Simulation summary

When CaPdBi (No. 216) is calculated with HSE06 hybrid DFT, the computed electronic band gap is 0.00 eV. When the (100) surface plane of NbRu$_3$ (No. 139) (5.8 Å thick) is calculated with HSE06 hybrid DFT, the computed electronic band gap is 0.00 eV. Measurements on bulk NbRu3 (phase not stated) find a band gap of 0 eV (a metal, no gap). We ran DFT-LDA on an ultrathin sheet of SiSSe (No. 14) (2-layer) and found that its computed electronic band gap is 2.75 eV. When Ge$_2$N$_2$S (No. 36) is calculated with optB88-vdW, the computed electronic band gap is 2.41 eV.